Computed values

ωB97M-V//ωB97X-D3(BJ) predicts that gaseous HfCl3(dmp) (name: trichloro(3-dimethylaminopropyl)hafnium) (remark: not checked against measurements) has a first vertical ionization energy of 9.29 eV, an adiabatic ionization energy of 8.02 eV, an adiabatic electron affinity EA_ad of 0.38 eV and a VDE of the anion of 1.04 eV.
B2GP-PLYP-D3(BJ)//ωB97X-D3(BJ) predicts that gaseous Al(O)H (name: hydridooxoaluminium) (remark: not checked against measurements) has a first vertical ionization energy of 10.05 eV, an adiabatic ionization energy of 9.82 eV, an adiabatic electron affinity EA_ad of 0.94 eV and a VDE of the anion of 1.56 eV.
r2SCAN-D4//ωB97X-D3(BJ) gives gaseous YCp3 (name: tris(cyclopentadienyl)yttrium) (remark: not checked against measurements) a first vertical ionization energy of 6.78 eV, an adiabatic ionization energy of 6.69 eV and a vertical first electron affinity of 0.28 eV.
B2GP-PLYP-D3(BJ)//ωB97X-D3(BJ) gives gaseous SnBrI3 (name: bromotriiodotin) (remark: not checked against measurements) a first vertical ionization energy of 9.68 eV, an adiabatic ionization energy of 9.21 eV and an adiabatic electron affinity EA_ad of 2.75 eV.
CCSD(T)//ωB97X-D3(BJ) predicts that gaseous F3NO (name: trifluoramine oxide) (remark: not checked against measurements) has a first vertical ionization energy of 14.25 eV, an adiabatic ionization energy (cation is a weakly bound complex of fragments) of 12.42 eV, an adiabatic electron affinity EA_ad of 2.69 eV and a VDE of the anion of 5.18 eV.
B2GP-PLYP-D3(BJ)//ωB97X-D3(BJ) gives gaseous AsHBr (name: bromohydridoarsenic) (remark: not checked against measurements) a first vertical ionization energy of 8.78 eV, an adiabatic ionization energy of 8.72 eV, a vertical first electron affinity of 1.39 eV, an adiabatic electron affinity EA_ad of 1.54 eV and a VDE of the anion of 1.60 eV.
B2GP-PLYP-D3(BJ)//ωB97X-D3(BJ) predicts that gaseous AlHMe2 (name: hydridodimethylaluminium (DMAH)) has a first vertical ionization energy of 10.02 eV and an adiabatic ionization energy of 9.14 eV.
ωB97M-V//ωB97X-D3(BJ) predicts that gaseous Mg(CF3)Cl (name: chloro(trifluoromethyl)magnesium) (remark: not checked against measurements) has a first vertical ionization energy of 11.08 eV, an adiabatic ionization energy of 10.01 eV, a vertical first electron affinity of 0.38 eV, an adiabatic electron affinity EA_ad of 1.11 eV and a VDE of the anion of 1.83 eV.
CCSD(T)//ωB97X-D3(BJ) gives gaseous MoO2(NMe2) (name: (dimethylamido)dioxomolybdenum) (remark: not checked against measurements) a first vertical ionization energy of 8.18 eV, an adiabatic ionization energy of 7.89 eV, a vertical first electron affinity of 1.37 eV, an adiabatic electron affinity EA_ad of 1.58 eV and a VDE of the anion of 1.55 eV.
ωB97M-V//ωB97X-D3(BJ) predicts that gaseous Ir(OAc) (name: (acetato)iridium) (remark: not checked against measurements; a ground state's spin is unsure; not a one-electron transition, so may not be a spectrum's first strong band) has a first vertical ionization energy of 8.07 eV.
B2GP-PLYP-D3(BJ)//ωB97X-D3(BJ) predicts that gaseous GaMe2(OPh) (name: dimethyl(phenoxo)gallium) (remark: not checked against measurements) has a first vertical ionization energy of 8.09 eV, an adiabatic ionization energy of 7.62 eV, an adiabatic electron affinity EA_ad of 0.40 eV and a VDE of the anion of 1.47 eV.
CCSD(T)//ωB97X-D3(BJ) gives gaseous Ni(CO)(N2) (name: carbonyl(dinitrogen)nickel) (remark: not checked against measurements; a large triples correction) a first vertical ionization energy of 7.83 eV and an adiabatic ionization energy of 7.70 eV.
B2GP-PLYP-D3(BJ)//ωB97X-D3(BJ) gives gaseous RhMe(CO)2 (name: dicarbonyl(methyl)rhodium) (remark: not checked against measurements) a first vertical ionization energy of 8.64 eV, an adiabatic ionization energy of 8.05 eV, a vertical first electron affinity of 1.09 eV, an adiabatic electron affinity EA_ad of 1.52 eV and a VDE of the anion of 1.97 eV.
ωB97M-V//ωB97X-D3(BJ) gives gaseous MoCl5(NMe3) (name: pentachloro(trimethylamine)molybdenum) (remark: not checked against measurements; far from the other functionals) a first vertical ionization energy of 8.96 eV, an adiabatic electron affinity EA_ad of 4.16 eV and a VDE of the anion of 4.35 eV.
B2GP-PLYP-D3(BJ)//ωB97X-D3(BJ) gives gaseous GeMeF (name: fluoro(methyl)germanium) (remark: not checked against measurements) a first vertical ionization energy of 9.27 eV, an adiabatic ionization energy of 8.98 eV, a vertical first electron affinity of 0.48 eV, an adiabatic electron affinity EA_ad of 0.61 eV and a VDE of the anion of 0.71 eV.
B2GP-PLYP-D3(BJ)//ωB97X-D3(BJ) gives gaseous C2HF (name: fluoroacetylene) a first vertical ionization energy of 11.35 eV and an adiabatic ionization energy of 11.09 eV.
CCSD(T)//ωB97X-D3(BJ) gives gaseous PH2(SH) (name: (sulfanyl)phosphine) (remark: not checked against measurements) a first vertical ionization energy of 9.94 eV, an adiabatic ionization energy of 9.10 eV, an adiabatic electron affinity EA_ad of 0.04 eV and a VDE of the anion of 1.35 eV.
ωB97M-V//ωB97X-D3(BJ) predicts that gaseous HfOI2 (name: diiodooxohafnium) (remark: not checked against measurements) has a first vertical ionization energy of 10.02 eV, an adiabatic ionization energy of 9.42 eV and an adiabatic electron affinity EA_ad of 2.26 eV.
r2SCAN-D4//ωB97X-D3(BJ) predicts that gaseous RuF(OH) (name: fluoro(hydroxo)ruthenium) (remark: not checked against measurements) has a first vertical ionization energy of 9.60 eV and a vertical first electron affinity of 1.54 eV.
ωB97M-V//ωB97X-D3(BJ) predicts that gaseous Y(EtCp)2 (name: bis(ethylcyclopentadienyl)yttrium) (remark: not checked against measurements) has a first vertical ionization energy of 4.54 eV and an adiabatic ionization potential with rearrangement of the cation of 4.19 eV.
ωB97M-V//ωB97X-D3(BJ) predicts that gaseous ZnEt(NH2) (name: amido(ethyl)zinc) (remark: not checked against measurements) has a first vertical ionization energy of 8.90 eV and an adiabatic ionization energy of 8.62 eV.
ωB97M-V//ωB97X-D3(BJ) predicts that gaseous IrFCl2 (name: dichlorofluoroiridium) (remark: not checked against measurements) has a first vertical ionization energy of 10.23 eV, a vertical first electron affinity of 3.11 eV, an adiabatic electron affinity EA_ad of 3.40 eV and a VDE of the anion of 3.60 eV.
ωB97M-V//ωB97X-D3(BJ) predicts that gaseous SiH2(NHtBu) (name: (tert-butylamido)dihydridosilicon) (remark: not checked against measurements) has a first vertical ionization energy of 7.01 eV, an adiabatic ionization energy of 6.11 eV, a vertical first electron affinity of 0.36 eV, an adiabatic electron affinity EA_ad of 1.17 eV and a VDE of the anion of 1.88 eV.
ωB97M-V//ωB97X-D3(BJ) predicts that gaseous Co(SiCl3)(CO)4 (name: tetracarbonyl(trichlorosilyl)cobalt) (remark: not checked against measurements; the double hybrid and the other functionals disagree) has a first vertical ionization energy of 8.84 eV, an adiabatic ionization energy of 7.93 eV, a vertical first electron affinity of 0.59 eV, an adiabatic electron affinity EA_ad of 1.46 eV and a VDE of the anion of 2.46 eV.
r2SCAN-D4//ωB97X-D3(BJ) predicts that gaseous tBuNHNH2 (name: tert-butylhydrazine) (remark: this method's mean absolute error is over its lab check's limit) has a first vertical ionization energy of 8.64 eV.
CCSD(T)//ωB97X-D3(BJ) predicts that gaseous InClBr2 (name: dibromochloroindium) (remark: not checked against measurements) has a first vertical ionization energy of 11.01 eV, an adiabatic ionization energy of 10.41 eV, a vertical first electron affinity of 1.20 eV, an adiabatic electron affinity EA_ad of 2.42 eV and a VDE of the anion of 3.38 eV.
B2GP-PLYP-D3(BJ)//ωB97X-D3(BJ) predicts that gaseous acac (name: the neutral radical of the acetylacetonato ligand) (remark: not checked against measurements) has a first vertical ionization energy of 9.87 eV, an adiabatic ionization potential with rearrangement of the cation of 8.32 eV, a vertical first electron affinity of 2.53 eV and a VDE of the anion of 3.09 eV.
CCSD(T)//ωB97X-D3(BJ) gives gaseous NbO2 (name: niobium dioxide) (remark: not checked against measurements) a first vertical ionization energy of 7.76 eV, a vertical first electron affinity of 1.77 eV, an adiabatic electron affinity EA_ad of 1.84 eV and a VDE of the anion of 1.83 eV.
CCSD(T)//ωB97X-D3(BJ) gives gaseous AsH2(OiPr) (name: isopropoxyarsine) (remark: not checked against measurements) a first vertical ionization energy of 10.04 eV.
CCSD(T)//ωB97X-D3(BJ) predicts that gaseous Ru(NH2) (name: amidoruthenium) (remark: not checked against measurements) has a first vertical ionization energy of 7.26 eV, an adiabatic ionization energy of 7.27 eV and a vertical first electron affinity of 0.85 eV.
B2GP-PLYP-D3(BJ)//ωB97X-D3(BJ) predicts that gaseous HfH2 (name: hafnium dihydride) (remark: not checked against measurements) has a first vertical ionization energy of 7.21 eV and an adiabatic ionization energy of 6.96 eV.
B2GP-PLYP-D3(BJ)//ωB97X-D3(BJ) predicts that gaseous Ru(O2CH) (name: (formato)ruthenium) (remark: not checked against measurements) has a first vertical ionization energy of 8.22 eV, an adiabatic ionization energy of 7.87 eV and an adiabatic electron affinity EA_ad of 1.09 eV.